First-principles data

Crystal; Case; Method; Remark; Result
substitutional Ga impurity at a lattice site 3.0 Å beneath the (100) surface of Mo; -; RPBE on rescaled rev-vdW-DF2 geometries; "the same calculation in rev-vdW-DF2 missed its lab check on pure metals; reference state: run without spin, though it may be magnetic"; segregation energy relative to the equivalent site 4.6 Å below the surface (negative if this site is favored) -0.47 eV
reaction cyclo[C(CH3)CH2CH2CHCH]* → MeCpH* + H* on Rh(211); MeCpH: 1-methylcyclopentadiene; optB88-vdW//rev-vdW-DF2; not checked against measurements; energy of reaction with all species adsorbed separately -0.42 eV
amorphous indium-gallium oxide (1:5 In:Ga); "Ga atom (bonded to 4 O; 3.11 Å from the defect) at an O vacancy holding one H (charge +1; as H on metal; the missing O was bonded to 3 Ga; nearest metals Ga at 1.9 Å, Ga at 2.1 Å, Ga at 2.3 Å, In at 3.0 Å and Ga at 3.4 Å)"; LAK on r²SCAN geometries; "such values missed their lab check; a learned potential made the glass"; ⁷¹Ga quadrupolar coupling constant C_Q 12.3 MHz
an O vacancy with added N near the interface of amorphous SiO2 on amorphous InGaZnO4 (model 2); 1.7 Å into the amorphous SiO2 from interface 1; HSE06; one site in one model; "integrated spin density in charge state +1 0.00 μ_B; shortest interatomic distance from the N atom to a bonded neighbour, O, charge state +1 1.465 Å; partial charge of the nitrogen atom from intrinsic atomic orbitals, charge state +1 -0.66 e"
reaction NbCp(CO)4* → Nb(CO)4* + (Cp)* on Si-terminated NbSi2(10-12); -; r²SCAN+rVV10//rev-vdW-DF2; "this method puts whole depositions too far uphill; the surface itself rearranges"; energy of reaction with all species adsorbed separately -0.63 eV
the aqueous cleavage of the Ge-Si bond of Ge(OH)3-SiH3 (a cluster model of SiGe) by HF; 3 further explicit waters, etchant at 1 mol/L, an alternative to the lowest path found, associative path; ωB97M-V/C-PCM//B3LYP-D4; "this method missed its lab check; ωB97M-V's barriers for Ge and SiGe are far above those from measured etch rates"; largest free energy barrier at 25 °C measured from the reactants or any preceding minimum 179.8 kJ/mol
methyl-terminated amorphous SiO2 with residual OH (2.8 Si-CH3 and 1.4 OH per nm²), a model of SiOCH; "reaction [C4H10O3Si]H* + Ru(EtCp)2 → [C4H10O3Si]Ru(EtCp)* + EtCpH (Ru(EtCp)2 = bis(ethylcyclopentadienyl)ruthenium) at a full inhibitor layer of butyltrihydroxysilane (bound by Si(nBu)(OH)3 → SiC4H11O3* + H*; 2.8 per nm²), less one molecule per cell,, surface cell area 1.45 nm², p = 10 Pa"; transition-state theory on HSE06-D3(BJ)//r²SCAN+rVV10; "not checked against measurements; one patch of a glass that a learned potential made; the separated products may be too high; the slab may have a lower form; with estimated vibrations"; "Arrhenius desorption energy E_des of the gaseous product, T = 250 °C 1.01 eV; log10 of the rate coefficient for desorption of the gaseous product in s⁻¹ at 250 °C 9.5"
Si; Au_Si-Sb_Si complex, N↑ − N↓ equivalent to 1 μB at q = +1 and 2 μB at q = 0; r²SCAN; the spin is unsure; "configuration-coordinate difference ΔQ between the q = +1 and q = 0 equilibrium geometries 1.58 amu^½ Å; largest shift in atomic position between the relaxed +1 and 0 charge states 0.09 Å"
P21/c ZrO2 with 18.8% of the cations replaced by Y, charge-balanced by O vacancies at 4.69% site concentration; zero pressure, one Zr26Y6O61 SQS; r²SCAN+rVV10; -; "ρ 5.597 g cm⁻³; effective polar phonon frequency 337 cm-1"
α-PbO2-type (TiO2)_8 cell with 1 × Zn_Ti and 1 × V_O; relaxed to zero stress, lowest-energy configuration sampled, SG P1; HSE06 on r²SCAN+rVV10 geometries; "not checked against measurements; the α-PbO2-type cell's phonons weren't tested"; theoretical band gap Eg 4.24 eV
reaction H2* + Cl* → HCl* + H* on Mo/N-terminated β-Mo2N(001); -; r²SCAN+rVV10//rev-vdW-DF2; not checked against measurements; energy of reaction with all species adsorbed separately 1.80 eV
a-InGaZnO4 model prepared by cooling at 3 K/ps; "In atom (bonded to 5 O; 3.77 Å from the defect) at an O vacancy (charge 0; the missing O was bonded to 1 Ga and 3 Zn; nearest metals Ga at 1.6 Å, Zn at 1.8 Å, Zn at 1.8 Å, Zn at 3.1 Å and Ga at 3.4 Å)"; LAK on r²SCAN geometries; "such values missed their lab check, which had only other elements; a learned potential made the glass"; ¹¹⁵In quadrupolar coupling constant C_Q 266 MHz